Within r2SCAN, PdSi7O16 in P1 (far pair) (remark: doubtful: the cells may differ in a second way, such as a distortion that only some of them made, so their differences needn't come from the stated change) is found to have an E_int of the pair (< 0 for attraction) of -0.301 eV.
Y substituting for Sr (Y_Sr) in RaSrBr₄ in R3̄m, No. 166 (1 in 4) was studied in r2SCAN, where its unit-cell parameter a equals 5.402 Å, its lattice constant c equals 26.19 Å, its average of the 8 shortest interatomic distances from the doping site equals 3.146 Å and its ΔV_atom/V_atom equals -1.820 %.
The (110) facet of Pt₃Cu in P4/mmm, No. 123 (9.7 Å film) was studied in vdW-DF2 (remark: doubtful: it includes the strain energy of another functional's geometry), where its surface energy γ equals 1.2 J m⁻².
Within PBEsol, the (110) facet of MgLaAgIn in F4̄3m, No. 216 (5.1 Å film) is found to have a work function of 3.4 eV.